* anatase TiO2 (space group I41/amd), N on O's site next to N on O's site, charge +1, spin 1/2, about Cs symmetry, nucleus: Ti with 4 O at 1.88 to 1.93 Å and 2 N at 1.93 to 2.09 Å, 2.09 Å from the atom with the most spin: DD-PBE0 on HSE06 geometries (remark: this charge is never the stable one) spin density integrated over the atom's Voronoi cell 0.036 electrons
* bare β-Si3N4(0001), Cl atom (bonded to Si; Cl-Si 2.20 Å) of intact adsorbed Si2Cl6, coverage 0.67 per nm²: HSE06 ΔSCF on r2SCAN+rVV10 geometries (remark: not checked against measurements; the surface is metastable, as it has a lower form; partly dissociated, with a bond stretched by over 18%; at best metastable, as a reacted form is lower) Cl 2p3/2 BE shift (reference: Cl attached to Si in Si2Cl6 vapor) -2.84 eV
* 4H-SiC(11-20), clean before adsorbing 29.8 F nm⁻², cell area 1.07 nm²: r2SCAN+rVV10 (remark: a rebuilt layer, which a real surface needn't reach) total number of ruptured back bonds in the cell 28
* Co (space group Fm-3m), [111] tensile deformation with full transverse and shear relaxation: PBEsol total magnetization per 1-atom cell under 0% tensile strain 1.61 μB, total magnetization per 1-atom cell under 1% tensile strain 1.61 μB, total magnetization per 1-atom cell under 2.5% tensile strain 1.62 μB, total magnetization per 1-atom cell under 5% tensile strain 1.64 μB, total magnetization per 1-atom cell under 7.5% tensile strain 1.66 μB, total magnetization per 1-atom cell under 10% tensile strain 1.67 μB
* shorted PbZr0.5Ti0.5O3-based FeCAP (P4mm phase, (001) orientation) with Rh(001) electrodes, 16 cation planes thick, ending in (Zr,Ti)O2 below and PbO above, ordered alloy, fcc Rh strained to fit the film, single domain, polarized away from the top interface, planes counted from the interface that the polarization points away from: r2SCAN+rVV10 (remark: not checked against measurements; the electrode is strained by up to 6.0%; an interface reacted) layer-resolved out-of-plane cation–anion polar shift (cation layer 7) 0.46 Å, layer-resolved out-of-plane cation–anion polar shift (cation layer 8) 0.35 Å, layer-resolved out-of-plane cation–anion polar shift (cation layer 9) 0.46 Å, layer-resolved out-of-plane cation–anion polar shift (cation layer 10) 0.35 Å, layer-resolved out-of-plane cation–anion polar shift (cation layer 11) 0.46 Å, layer-resolved out-of-plane cation–anion polar shift (cation layer 12) 0.34 Å
* a rearranged form of bare monoclinic ZrO2(001), after replacing 5.6 O per nm² by S, 1.07 nm² cell: r2SCAN+rVV10 (remark: a rebuilt layer, which a real surface needn't reach) mean net atomic charge (Bader) before modification, surface Zr that gains 2 added S neighbours 2.61 e, final-state mean Bader charge of surface zirconium bonded to 2 added S 2.48 e, initial mean bond distance to back-bonded O neighbours, intact bonds, for surface Zr that takes up 2 added S 2.156 Å, average backbond length to O after the modification for surface Zr bound to 2 of the added S (intact backbonds only) 2.163 Å
* gaseous Cu(OAc)2, name: bis(acetato)copper: G0W0@ωB97X-D3(BJ)//ωB97X-D3(BJ) (remark: not checked against measurements) ionisation energy of occupied level 25, counted from the highest, degenerate levels grouped 16.5 eV, ionisation energy of occupied level 26, counted from the highest, degenerate levels grouped 16.7 eV, ionisation energy of occupied level 27, counted from the highest, degenerate levels grouped 16.8 eV, ionisation energy of occupied level 28, counted from the highest, degenerate levels grouped 17.0 eV, ionisation energy of occupied level 29, counted from the highest, degenerate levels grouped 18.6 eV, ionisation energy of occupied level 30, counted from the highest, degenerate levels grouped 24.5 eV
* Co2Si (space group Pnma), randomly distributed Co vacancies, 12.0 per 100 lattice sites, i.e. 18% of the Co sublattice, ferromagnetic initialization: r2SCAN on PBEsol geometries (remark: any ferromagnetism of this host is weak, and may not be real; a cell changed shape, which a film might not allow; this functional tends to overestimate metals' moments) density of states at the Fermi level 0.59 states/(eV atom)